Simulation summary

TlCuHfS<sub>3</sub> (Cmcm, orthorhombic); r²SCAN; density: 7.00 g/cm^3; energy relative to competing phases: -70 meV/atom; atomization energy per atom: 4.70 eV atom⁻¹
NbVO<sub>5</sub> (P4/nmm, tetragonal); r²SCAN; density: 3.96 g/cm^3; energy relative to competing phases: 8 meV/atom; atomization energy per atom: 6.33 eV atom⁻¹
Ge<sub>2</sub>O<sub>3</sub>Br<sub>2</sub> (R-3, rhombohedral); r2SCAN+D4; density: 3.57 g/cm^3
Cs<sub>4</sub>Pb<sub>4</sub>Sn<sub>5</sub> (I4mm, tetragonal); r²SCAN; density: 5.34 g/cm^3; energy relative to competing phases: 3 meV/atom; atomization energy per atom: 2.64 eV atom⁻¹